DFT results

HfSSe, neutral S-on-Se antisite in a sheet, under +2.4% of biaxial strain in its plane, 36-atom cell by PBE (remark: doubtful) → IP 6.1 eV